Computed values

B₆N₅P in R3, -3.6% biaxial strain in the (0001) plane, other dimensions held by GGA-PBE -> me* 0.40 m_e
MoSe₂, two-dimensional crystal by WC -> me* 0.50 m_e
GeSiO4 in P21, +3% uniaxial strain along [100], other dimensions held by GGA-PBE -> me* 0.59 m_e
wurtzite AlN in P63mc, -1% uniaxial strain along [0001] by GGA-PBE -> me* 0.30 m_e